DFT results

rev-vdW-DF2 run on a-Al2O3 with 7.2 surface OH sites per nm², band of the antisymmetric C-H stretch of CH3 bonded to Si (6 modes per cell) at the reacting site after the step O-H* + SiMe3(NMe2) → O-SiMe3* + HNMe2, cell area 1.1 nm² (remark: not checked against measurements; one small patch, and a learned potential made the glass; the product may have lower forms) finished: IR intensity per cell with the field normal to the surface = 24 km/mol
rev-vdW-DF2 run on bare Si(001) slab with the (2×1) reconstruction, band of the antisymmetric Si-Cl stretch of Cl bonded to Si (one mode per cell) at the reacting site after the step SiH2Cl2(g) → SiHCl2* + H* (at the two atoms of one dimer (bare Si and bare C)), cell area 2.4 nm² (remark: not checked against measurements; the product may have lower forms) finished: IR intensity per cell with the field normal to the surface = 0.0 km/mol
r2SCAN+rVV10 run on a-SiO2 with 4.1 surface OH sites per nm², band of the O-H stretch of OH bonded to Si (2 modes per cell) at the reacting site before the step O-H* + Hf(NEtMe)4 → O-Hf(NEtMe)3* + HNEtMe, cell area 1.5 nm² (remark: not checked against measurements; one small patch, and a learned potential made the glass) finished: IR intensity per cell with the field normal to the surface = 65 km/mol
rev-vdW-DF2 run on (0001)-oriented β-Si3N4 with 6.0 NH2 and 6.0 NH surface species per nm², band of the symmetric N-H stretch of weakly hydrogen-bonded NH2 bonded to Si (2 modes per cell) at the reacting site after the step N-H* + Hf(MeCp)2Me(OMe) → N-Hf(MeCp)2(OMe)* + CH4, cell area 1.5 nm² (remark: not checked against measurements; the product may have lower forms) finished: IR intensity per cell with the field normal to the surface = 12 km/mol
PBEsol run on hydroxylated m-HfO2(-111) (2.3 terminal OH and 2.3 μ-OH per nm²), band of the wag of CH2 bonded to C and Zn (mixed with the rock of CH3 bonded to C; one mode per cell) at the reacting site after the step O-H* + ZnEt2 → O-ZnEt* + C2H6, cell area 1.3 nm² (remark: not checked against measurements; the product may have lower forms) finished: IR intensity per cell with the field normal to the surface = 1.8 km/mol
rev-vdW-DF2 run on otherwise hydrogen-covered germanium (110) face, band of the bend of GeH bonded to three Ge (4 modes per cell) at the reacting site after the step SiH2Cl2(g) → SiHCl2* + H* (at two bonded surface atoms (bare Ge and bare Ge)), cell area 1.4 nm² (remark: not checked against measurements; the product may have lower forms) finished: IR intensity per cell with the field normal to the surface = 2.0 km/mol